Simulation summary

At the r2SCAN level, BaNi5Sn2 (Immm) shows an energy of formation of 0.0 eV per atom.
At the r2SCAN level, PbAs2O6 (P63/mcm) shows a nearest neighbours (As–O) of 1.84 Å and a nearest neighbours (Pb–O) of 2.55 Å.